Computed values

LaTa₂Fe₃ intermetallic (P4/mmm, #123), (1 1 0)-oriented surface, thickness t = 8.6 Å by DFT-HSE06 (remark: doubtful: it includes the strain energy of another functional's geometry) → E_surf 0.2 J/m^2
barium cerium zinc sulfide BaCe₂ZnS₅ (I4/mcm, #140), Se atom occupying a S lattice site (4-fold site), site fraction 1/20 by HSEsol (remark: doubtful: the cells may be in different spin or electronic states, so their differences needn't come from the stated change) → calculated largest Eg near the Fermi energy 1.757 eV, calculated energy separation between the highest filled and lowest empty states 1.757 eV
Bi₂InS₄Cl (C2/m, #12), Pb atom occupying a Bi lattice site, site fraction 1/6 by DFT-r2SCAN → net magnetic moment of the simulation cell (spin only) 0.926 μ_B, maximum atom-resolved spin moment 0.150 μ_B
titanium niobium silicide TiNbSi₄ (C2/m, #12), (0 0 1)-oriented surface, thickness t = 14.3 Å by r²SCAN+D3(BJ) → electron work function 4.4 eV
strontium nickel germanide SrNiGe₂ (R3̄m, #166), (112̄0)-oriented surface, thickness t = 8.0 Å by DFT-HSE06 → electron work function 3.6 eV
potassium gallium telluride KGaTe₂ (I4̄2d, #122) by PBEsol+D3(BJ) (remark: doubtful: it relaxed to a cell whose proportions differ from the given one's by over 8%) → mean atomic volume 33 A^3/atom
calcium nickel silicide CaNi₄Si₂ (P4₂/mnm, #136), (0 0 1)-oriented surface, thickness t = 9.0 Å by DFT-PBEsol → electron work function 4.1 eV
TaZn₃ intermetallic (P4/mmm, #123), Cu atom occupying a Zn lattice site (next to 4 Ta and 8 Zn), site fraction 1/24 by BEEF-vdW (remark: doubtful: it includes the strain energy of another functional's geometry) → substitutional energy -0.2 eV
scandium indium nitride Sc₂InN₃ (Pmmn, #59), (1 0 0)-oriented surface, thickness t = 9.6 Å by r²SCAN+D3(BJ)+SOC → ionization potential 4.1 eV
Y₄ScSiTe₅ (C2/m, #12) by DFT-PBEsol → mean atomic volume 29 A^3/atom
Au₃Ag₃In₂ intermetallic (P3m1, #156), (112̄0)-oriented surface, thickness t = 4.4 Å by DFT-r2SCAN (remark: doubtful: it includes the strain energy of another functional's geometry) → E_surf 0.8 J/m^2
SrTlO₂Br (P2₁/m, #11), (0 1 0)-oriented surface, thickness t = 4.4 Å by PBEsol+D3(BJ) → ionization potential 5.9 eV
Ta5Nb4Pd (P4/mmm), neutral Ta vacancy (next to 8 Nb and 6 Ta), 40-atom cell by r²SCAN+SOC → mean density of states in a window of roughly ±0.4 eV centred on EF 1.078 states/eV per atom
InGa3N3As (Cm) by MACE-MPA-0 (machine-learned potential) → bulk modulus B0 94 GPa
In₃Al₂P₄As (C2, #5), (1 0 0)-oriented surface, thickness t = 18.2 Å by DFT-HSE06 → electron affinity χ 3.8 eV
RuRhNi₂Cu₈ intermetallic (I4/mmm, #139) by mBEEF → magnetization M 0.2 μ_B/atom